Pb4SnSe5 in I4/mmm, +1.6% uniaxial strain along [001], other dimensions held | PBE | average nearest-neighbor distance ⟨dNN⟩: 3.090 Å | shortest Se–X distance (X in the first shell): 3.080 Å | maximum first-shell bond length around selenium: 3.201 Å
CGe₄Si₅ in R3m, no. 160, +3% biaxial strain in the (0001) plane, other dimensions held | PBEsol | average nearest-neighbor distance ⟨dNN⟩: 2.285 Å | shortest Ge–X distance (X in the first shell): 2.387 Å | maximum first-shell bond length around germanium: 2.416 Å
FeO in Fm-3m, +1% biaxial strain in the (001) plane, other dimensions held | PBEsol | average nearest-neighbor distance ⟨dNN⟩: 2.124 Å | shortest O–X distance (X in the first shell): 2.124 Å | maximum first-shell bond length around oxygen: 2.146 Å
SSe₂Sn₆Te₃ in C2, no. 5, on the lattice of Pb6SSe2Te3 | PBE | average nearest-neighbor distance ⟨dNN⟩: 2.918 Å | average distance from the Sn site to its 6 nearest neighbors: 3.200 Å
SSeSn, 2D form | LDA | average nearest-neighbor distance ⟨dNN⟩: 2.647 Å | thickness between the outermost atoms: 3.299 Å | a-axis length: 3.622 Å | average distance from the Sn site to its 6 nearest neighbors: 2.664 Å
Zn5Ge in R32, +2.25% biaxial strain in the (0001) plane, other dimensions held | PBE | average nearest-neighbor distance ⟨dNN⟩: 2.675 Å | shortest Ge–X distance (X in the first shell): 2.721 Å | maximum first-shell bond length around germanium: 2.721 Å
HgGaSSe, sheet | PBE | average nearest-neighbor distance ⟨dNN⟩: 2.518 Å | thickness between the outermost atoms: 5.628 Å | a-axis length: 3.566 Å | average distance from the Hg site to its 4 nearest neighbors: 2.778 Å
N₃Sc₂Y in I4/mmm, no. 139, on the lattice of Sc2InN3 | PBEsol | average nearest-neighbor distance ⟨dNN⟩: 2.193 Å | average distance from the Y site to its 6 nearest neighbors: 2.293 Å
GeO₈Si₃ in Pmm2, no. 25, on the lattice of SnSi3O8 | PBE | average nearest-neighbor distance ⟨dNN⟩: 1.830 Å | average distance from the Ge site to its 6 nearest neighbors: 1.928 Å
VWS2Se2 in P-6m2, on the lattice of TaWS2Se2 | PBE+D3(BJ) | average nearest-neighbor distance ⟨dNN⟩: 2.465 Å | average distance from the V site to its 6 nearest neighbors: 2.392 Å
ZrMoSeSTe2 in P3m1, on the lattice of WMoSeSTe2 | rev-vdW-DF2 | average nearest-neighbor distance ⟨dNN⟩: 2.633 Å | average distance from the Zr site to its 6 nearest neighbors: 2.790 Å
ZnHfO3 in R3c, +1.5% shear strain between [11-20] and [0001] | PBEsol | average nearest-neighbor distance ⟨dNN⟩: 2.001 Å | shortest Zn–X distance (X in the first shell): 1.988 Å | maximum first-shell bond length around zinc: 1.999 Å
HfN₂Ti in P4/mmm, no. 123, +2.4% shear strain between [100] and [001] | r2SCAN | average nearest-neighbor distance ⟨dNN⟩: 2.198 Å | shortest Hf–X distance (X in the first shell): 2.198 Å | maximum first-shell bond length around hafnium: 2.200 Å
niobium phosphide in I4₁md, no. 109, -3% biaxial strain in the (110) plane, other dimensions held | PBEsol | average nearest-neighbor distance ⟨dNN⟩: 2.444 Å | shortest Nb–X distance (X in the first shell): 2.444 Å | maximum first-shell bond length around niobium: 2.510 Å
GeN₂OSi in P2₁, no. 4, +1.5% biaxial strain in the (100) plane, other dimensions held | PBE | average nearest-neighbor distance ⟨dNN⟩: 1.714 Å | shortest Ge–X distance (X in the first shell): 1.784 Å | maximum first-shell bond length around germanium: 1.860 Å
Co₂Fe₅Pt₃ in P4/mmm, no. 123, on the lattice of Fe5Co2Ni3 | PBE | average nearest-neighbor distance ⟨dNN⟩: 2.447 Å | average distance from the Pt site to its 12 nearest neighbors: 2.580 Å
Pb2TiSnO6 in Pmm2, +5.4% shear strain between [010] and [001] | PBEsol | average nearest-neighbor distance ⟨dNN⟩: 2.038 Å | shortest O–X distance (X in the first shell): 1.784 Å | maximum first-shell bond length around oxygen: 2.140 Å
BiSb3SeTe5 in R3m, +2% biaxial strain in the (0001) plane, other dimensions held | PBE+D3(BJ) | average nearest-neighbor distance ⟨dNN⟩: 3.051 Å | shortest Te–X distance (X in the first shell): 3.023 Å | maximum first-shell bond length around tellurium: 3.253 Å
HfSi₄WZr₂ in Pm, no. 6, on the lattice of HfWTi2Si4 | PBEsol | average nearest-neighbor distance ⟨dNN⟩: 2.476 Å | average distance from the Zr site to its 7 nearest neighbors: 2.628 Å
SbV₃ in Pm3̄n, no. 223, on the lattice of Ta3Sb | PBE | average nearest-neighbor distance ⟨dNN⟩: 2.727 Å | average distance from the V site to its 14 nearest neighbors: 3.079 Å
As₂In₃P in I4̄m2, no. 119, +3% biaxial strain in the (001) plane, other dimensions held | PBEsol | average nearest-neighbor distance ⟨dNN⟩: 2.650 Å | shortest As–X distance (X in the first shell): 2.678 Å | maximum first-shell bond length around arsenic: 2.679 Å
HfSi₂Ti₂ in I4/mmm, no. 139, +2.4% biaxial strain in the (110) plane, other dimensions held | PBE | average nearest-neighbor distance ⟨dNN⟩: 2.567 Å | shortest Ti–X distance (X in the first shell): 2.614 Å | maximum first-shell bond length around titanium: 2.746 Å
EuGaO₃ in C2/m, no. 12, +1.6% uniaxial strain along [100], other dimensions held | PBEsol | average nearest-neighbor distance ⟨dNN⟩: 1.986 Å | shortest Eu–X distance (X in the first shell): 2.336 Å | maximum first-shell bond length around europium: 2.427 Å
Al₂GaK in F4̄3m, no. 216, on the lattice of KIn2Ga | PBEsol | average nearest-neighbor distance ⟨dNN⟩: 3.220 Å | average distance from the Al site to its 8 nearest neighbors: 3.220 Å
rhenium ditelluride, 2D form | PBEsol | average nearest-neighbor distance ⟨dNN⟩: 2.670 Å | thickness between the outermost atoms: 3.290 Å | a-axis length: 3.643 Å | average distance from the Re site to its 6 nearest neighbors: 2.670 Å
S₃SeSn₂ in P3m1, no. 156, -3.6% biaxial strain in the (0001) plane, other dimensions held | PBE+D3(BJ) | average nearest-neighbor distance ⟨dNN⟩: 2.573 Å | shortest S–X distance (X in the first shell): 2.553 Å | maximum first-shell bond length around sulfur: 2.560 Å
Cd₃S₄Zn in P4̄3m, no. 215, +4.5% shear strain between [001] and [110] | PBEsol | average nearest-neighbor distance ⟨dNN⟩: 2.404 Å | shortest S–X distance (X in the first shell): 2.329 Å | maximum first-shell bond length around sulfur: 2.524 Å
PtSi₄TiZr₂ in Pm, no. 6, -3% biaxial strain in the (001) plane, other dimensions held | r2SCAN | average nearest-neighbor distance ⟨dNN⟩: 2.448 Å | shortest Ti–X distance (X in the first shell): 2.604 Å | maximum first-shell bond length around titanium: 3.190 Å
Mo₃Ni₄W in P6̄m2, no. 187, on the lattice of WMo3Ru4 | PBE | average nearest-neighbor distance ⟨dNN⟩: 2.737 Å | average distance from the Ni site to its 12 nearest neighbors: 2.758 Å
WC-type VN in P-6m2, +3% uniaxial strain along [1-100], other dimensions held | PBEsol | average nearest-neighbor distance ⟨dNN⟩: 2.054 Å | shortest V–X distance (X in the first shell): 2.054 Å | maximum first-shell bond length around vanadium: 2.075 Å
titanium orthosilicate in Cmmm, no. 65, on the lattice of SnSiO4 | LDA | average nearest-neighbor distance ⟨dNN⟩: 1.863 Å | average distance from the Ti site to its 6 nearest neighbors: 1.981 Å
C, sheet, +4% uniaxial strain in its plane, at right angles to a shortest lattice vector, other dimensions held | PBEsol | average nearest-neighbor distance ⟨dNN⟩: 1.438 Å | thickness between the outermost atoms: 0.000 Å | shortest C–X distance (X in the first shell): 1.438 Å | maximum first-shell bond length around carbon: 1.472 Å